Crystal & Symmetry & Method & Shear modulus G [GPa] & Young's modulus (Y) [GPa] \\
\hline
tetragonal CoEuGe3 & I4mm & r2SCAN & 52 & 131 \\
monoclinic BaSb2Se4 & P21/c & r2SCAN & 13 & 33 \\
tetragonal H4HfV2 & I41/a & r2SCAN & 75 & 198 \\
tetragonal Al8Pd4Y & I4/mmm & r2SCAN & 79 & 198 \\